DFT results

According to DFT-HSE06, SrRhV2O8 (space group P-3m1, trigonal) has a computed smallest valence-to-conduction band separation at the same k-point of 1.14 eV.

At the r2SCAN+rVV10 shifted to the HSE06 gap level, C18H12Br2F4N2 (space group P-1) shows a zero-frequency electronic refractive index of 1.78, an electronic contribution to the dielectric constant of 3.17, a real refractive index (589 nm) of 1.83, a long-wavelength birefringence of 0.444, a birefringence (λ = 589 nm) of 0.504 and an Abbe number of 19.

At the DFT-r2SCAN level, Tl2USi4O12 (space group C2/c, monoclinic) shows a V/N of 16.0 A^3/atom.

According to DFT-r2SCAN, YRh2Al3 (space group P6/mmm) has an absolute value of eQV_zz/h at the aluminum nucleus of 11.4 MHz and a highest-frequency Al NQR line of 3.04 MHz.

According to DFT-r2SCAN, Ag3SnP7 (space group P21/m, monoclinic) has a B0 of 73 GPa.

According to r2SCAN+U shifted to the HSE06 gap, KCoB4O6F3 (space group P21/c, monoclinic) has a zero-frequency electronic refractive index of 1.57, an electronic contribution to the dielectric constant of 2.46, a real refractive index (589 nm) of 1.58, a long-wavelength birefringence of 0.027, a birefringence (λ = 589 nm) of 0.027 and an Abbe number of 87.

At the r2SCAN with spin–orbit coupling level, Li2ZnGeO4 (lithium zinc germanate) (space group Pc, monoclinic) shows a spin splitting ΔEVB of 0.00 meV and a conduction band spin-splitting energy of 0.00 meV.

At the DFT-r2SCAN level, Ni8As2P (space group C2/m, monoclinic) shows an ε2^inter(3 eV) of 11 and an ε2^inter(5 eV) of 6.9.

At the DFT-r2SCAN level, Cs2LiFeH6 (space group P-3m1, trigonal) shows an average atomic basin volume of cesium from Bader analysis of 38.4 Å3, an average atomic basin volume of lithium from Bader analysis of 3.4 Å3, an average atomic basin volume of iron from Bader analysis of 11.5 Å3 and an average atomic basin volume of hydrogen from Bader analysis of 11.3 Å3.

According to DFT-r2SCAN, Ni2Cu8Au (space group C2/m, monoclinic) has a V/N of 11.8 A^3/atom.

According to DFT-r2SCAN, TaRu2Zn (space group P4/mmm, tetragonal) has a formation energy per atom of -0.35 eV per atom.

At the DFT-r2SCAN level, CaPt2Si2 (space group I4/mmm) shows a formation energy per atom of -0.96 eV per atom.

At the DFT-r2SCAN level, La2Zn3InGa4 (space group P-4m2, tetragonal) shows a B0 of 76 GPa.

At the DFT-r2SCAN level, Ba2RhPd4Sb3 (space group P-4m2, tetragonal) shows an average Ba Bader charge of 1.29 e, an average Rh Bader charge of -0.28 e, an average Pd Bader charge of -0.55 e and an average Sb Bader charge of -0.04 e.

At the DFT-r2SCAN level, Ru3ZnAl4 (space group P4/mmm) shows a dNN(Ru–Al) of 2.54 angstrom and a dNN(Zn–Al) of 2.66 angstrom.

According to r2SCAN+rVV10, Cs2LaBiS4 (space group P2/m, monoclinic) has an electron DOS effective mass of 0.58 m0, a Nc at 300 K of 1.1e+19 cm^-3, a spacing of the two lowest CBs of 0.64 eV, a hole effective mass mh* of 0.77 m0, a valence-band density-of-states effective mass of 0.99 m0 and an effective valence band density of states (300 K) of 2.5e+19 cm^-3.